First-principles data

Cd3Zn4SSe6 (Cm) / Stillinger-Weber (force field) (remark: without LO-TO splitting) / highest-frequency Γ mode without LO–TO splitting 426 cm⁻¹